{"compound": "(0001) surface of β-Si₃N₄ terminated by NH₂ (6.0 nm⁻²) and NH (6.0 nm⁻²)", "system": "etch step (*N)2(*NH)Si(SH) + HF(g) → (*N)2(*NH)SiF + H2S(g) (HF replacing SH), 1.50 nm² cell", "method": "r²SCAN+rVV10", "remark": "not checked against measurements", "adsorption energy of the pre-reaction complex (negative if exothermic) [eV]": -0.75}
{"compound": "second transition state in the aqueous cleavage of the Si-C bond of Si(OH)3-CH3 (a cluster model of a low-k organosilicate) by acid hydrolysis with H3O⁺", "system": "4 further explicit waters, etchant at 1 mol/L, dissociative path; at this point: H transfer", "method": "B3LYP-D4/C-PCM", "length of the Si–C bond to the leaving group [angstrom]": 3.092, "imaginary frequency magnitude [cm^-1]": 303}
{"compound": "hexagonal GeO₂", "system": "defect pair of aluminum replacing germanium and yttrium replacing germanium (Al_{Ge}–Y_{Ge}), in its lowest form at each charge", "method": "DD-r²SCAN", "remark": "not checked against measurements", "(-1/0) charge transition level above the VBM [eV]": 3.83, "shift per unit pressure of the (0/-1) defect level measured from the valence band edge, E_T − E_V [meV/GPa]": 50, "pressure coefficient of E_C − ε(0/-1) [meV/GPa]": -3}
{"compound": "HfO₂(1̄11) (monoclinic, fluorinated, F coverage 18.3 nm⁻²)", "system": "surface Hf atom (bonded to 3 O and 4 F, and to F of the adsorbate; 2.2 Å below the adsorbate-free surface's top heavy atom) beside intact adsorbed CHF3, coverage 0.76 per nm²", "method": "r²SCAN+rVV10", "remark": "the surface is metastable, as it has a lower form", "minimum bond distance r_min(Hf–O) [angstrom]": 1.96, "d_max(Hf–O) [angstrom]": 2.25, "minimum bond distance r_min(Hf–F) [angstrom]": 2.04, "d_max(Hf–F) [angstrom]": 2.37, "d(Hf–F_ads) [angstrom]": 2.60}
{"compound": "CH₃N(CH₃)CH₂CH₂N(a) → CH₃N(CH₂)CH₂CH₂N(a) + H(a) on CoSi₂(110)-Co/Si", "method": "rev-vdW-DF2", "r(C···H) of the scissile bond in the transition structure [angstrom]": 1.63, "abs(ν_imag) at the TS, rigid slab [cm^-1]": 852, "q_ads(TS), net Bader charge [e]": -1.41, "zero-point vibrational energy correction to the forward reaction barrier [eV]": -0.20}
{"compound": "beta-Ga2O3", "space_group": "C2/m", "system": "As on Ga's site, on the Ga site with 4 O neighbours at a mean 1.84 Å, net spin 0 μB at charge +2 and 1 μB at charge +1", "method": "r²SCAN", "remark": "one charge is never the lowest (negative U); such energies were too low in their lab check", "Franck-Condon photoionization energy for electron release from charge +1 [eV]": 2.38}
{"compound": "O vacancy near the interface of HfO2/SiO2 on Si(001) (model 2)", "system": "2.0 Å into the amorphous HfO2 from interface 3, the second interface of SiO2 with HfO2, at a site bonded to 3 Hf", "method": "HISS", "remark": "one site in one model; shallow levels aren't counted; the defect moves or rebonds away from this site; a lower structure may be missing", "charge state stable for all Fermi levels in the Si band gap [e]": 2}
{"compound": "the reaction SiHCl3* → SiCl3* + H* on Si-terminated tetragonal MoSi2(112) precovered with 8.1 CO per nm²", "system": "1.24 nm² cell", "method": "harmonic transition-state theory on rev-vdW-DF2", "remark": "this method missed its lab check on clean surfaces' barriers; the surface itself rearranges; the layer rearranges into a lower form than its reference; an adsorbed state may be short-lived; the layer has a lower arrangement that the search missed; counts from the reactant's rearranged layer; the top may be too high, as its layer is in a higher form than the reactant's; may include a further rebuilding of the surface; only an estimate, as no saddle converged; may be too fast, as any rise to the separated fragments isn't counted", "log10(k_1/s⁻¹), forward step, T = 200 °C": 5.3, "log10(k_1/s⁻¹), forward step, T = 300 °C": 6.4, "log10(k_1/s⁻¹), forward step, T = 400 °C": 7.2}